{"formula": "Y₂AuZn", "sg": "#6", "xc": "r²SCAN", "density of states at the Fermi energy [per eV per atom]": 0.68}
{"formula": "Rb2Cd3SnP4", "sg": "Cm", "xc": "r2SCAN+rVV10", "density of states at the Fermi energy [per eV per atom]": 0.036}
{"formula": "CaLaPt₂", "sg": "#38", "xc": "r²SCAN", "density of states at the Fermi energy [per eV per atom]": 0.48}
{"formula": "BaCoSn₃", "sg": "#107", "xc": "r²SCAN", "density of states at the Fermi energy [per eV per atom]": 0.43}
{"formula": "Hf3CrB7", "sg": "Cmcm", "xc": "r²SCAN", "density of states at the Fermi energy [per eV per atom]": 0.15}
{"formula": "La₂Ni₉Si", "sg": "#65", "xc": "r²SCAN", "density of states at the Fermi energy [per eV per atom]": 0.69}
{"formula": "ThSi", "sg": "#62", "xc": "r²SCAN", "density of states at the Fermi energy [per eV per atom]": 0.55}
{"formula": "CePt2Sn2", "sg": "P4/nmm", "xc": "r²SCAN", "density of states at the Fermi energy [per eV per atom]": 0.58}